Calculated properties

With rev-vdW-DF2, we obtain for the reaction Ru(CH2CHCHCH2)(CO)3* + O* → Ru(CO)3* + CH2CHCHCH2O* on Ru(0001) (remark: this method puts whole depositions too far uphill) a reaction energy (each species adsorbed separately) of 0.88 eV.